W7TaAs8 (space group Cm)
functional: r2SCAN meta-GGA
mean bond length at the W site for 8-fold coordination: 2.667 Å
mean bond length at the Ta site for 8-fold coordination: 2.683 Å